DFT results

- intermetallic Ti<sub>2</sub>Ni (I4/mmm): r2SCAN ΔE<sub>f</sub> -0.28 eV/atom [measured: Ti2Ni (Fd-3m): formation enthalpy = -83.68 kJ/mol (298 K)]
- Ti<sub>8</sub>CN<sub>7</sub> (Fm-3m): r2SCAN bulk modulus B 293 GPa
- zirconium titanium carbide (ZrTiC) (Imma): r2SCAN bulk modulus B 137 GPa
- zinc ruthenium oxide (ZnRuO<sub>4</sub>) (P2/c), non-spin-polarized: r2SCAN ΔE<sub>f</sub> -1.09 eV/atom